DFT results

| Crystal | Symmetry | System | Method | Remark | Result |
|---|---|---|---|---|---|
| In2Ga3PSb4 | Cm | neutral Sb vacancy (next to 3 Ga and 1 In), 30-atom cell | GGA-PBEsol | doubtful: the moment doesn't fit the electron count, so bands are partly filled on this k-mesh | net spin magnetization integrated over the cell 0.555 μB; maximum spin magnetic moment on a single atom 0.064 μB |
| Na3Ca3AlSb4 | #186 | neutral interstitial H (H_i), 44-atom cell | optB88-vdW | doubtful | net spin magnetization integrated over the cell 0.001 μB; maximum spin magnetic moment on a single atom 0.000 μB |
| BaB2PbO6 | #148 | substitutional H impurity at the O site (H_O), 1 in 24 | GGA-PBEsol | - | net spin magnetization integrated over the cell 1 μB; maximum spin magnetic moment on a single atom 0.154 μB |
| orthorhombic iron disilicide | - | substitutional Cl impurity at the Fe site (Cl_Fe) (site 2 of 2), 1 in 16 | r2SCAN+rVV10 | - | net spin magnetization integrated over the cell 1 μB; maximum spin magnetic moment on a single atom 0.404 μB |
| Cu2B2S3Se | C2 | Pd substituting for Cu, 1 in 8 | optPBE-vdW | doubtful: the moment doesn't fit the electron count, so bands are partly filled on this k-mesh | net spin magnetization integrated over the cell 0.888 μB; maximum spin magnetic moment on a single atom 0.351 μB |
| AsOF | #4 | neutral interstitial H (H_i), 36-atom cell | rVV10 | - | net spin magnetization integrated over the cell 1 μB; maximum spin magnetic moment on a single atom 0.209 μB |
| MgSO4 (anhydrous magnesium sulfate) | #31 | substitutional Li impurity at the Mg site (Li_Mg), 1 in 4 | HSE | - | net spin magnetization integrated over the cell 1 μB; maximum spin magnetic moment on a single atom 0.531 μB |
| β-calcium tetraborate | - | substitutional Cd impurity at the B site (Cd_B) (site 2 of 2), 1 in 16 | GGA-PBEsol | - | net spin magnetization integrated over the cell 1 μB; maximum spin magnetic moment on a single atom 0.207 μB |
| BaV3O8 | #11 | substitutional La impurity at the Ba site (La_Ba), 1 in 4 | GGA-PBEsol | - | net spin magnetization integrated over the cell 4.942 μB; maximum spin magnetic moment on a single atom 0.737 μB |
| K3F2Br | #71 | substitutional S impurity at the Br site (S_Br), 1 in 5 | GGA-PBEsol | - | net spin magnetization integrated over the cell 1 μB; maximum spin magnetic moment on a single atom 0.859 μB |
| D03 triiron silicide | - | substitutional Ti impurity at the Si site (Ti_Si), 1 in 8 | GGA-PBEsol | doubtful | net spin magnetization integrated over the cell 38.3 μB |
| HCrO2 | #9 | neutral native H interstitial (H_i), 32-atom cell | DD-r2SCANH | doubtful | net spin magnetization integrated over the cell 0.500 μB; maximum spin magnetic moment on a single atom 3.339 μB |
| ordered Sc0.5In0.25Al0.25N | #160 | substitutional C impurity at the N site (C_N) (next to 3 Al and 3 In), 1 in 16 | r²SCAN | doubtful: the moment doesn't fit the electron count, so bands are partly filled on this k-mesh | net spin magnetization integrated over the cell 0.781 μB; maximum spin magnetic moment on a single atom 0.304 μB |
| orthorhombic La2CoO4 | #64 | substitutional S impurity at the O site (S_O) (6-fold site), 1 in 16 | HSE03 | doubtful | net spin magnetization integrated over the cell 8 μB |
| B8 magnesium telluride | - | substitutional Ge impurity at the Te site (Ge_Te), 6.25% Ge | EV93 | - | net spin magnetization integrated over the cell 1.996 μB; maximum spin magnetic moment on a single atom 0.496 μB |
| Ge2N2O | Cmc21 | In substituting for Ge, 1 in 16 | r2SCAN-L | - | net spin magnetization integrated over the cell 1 μB; maximum spin magnetic moment on a single atom 0.217 μB |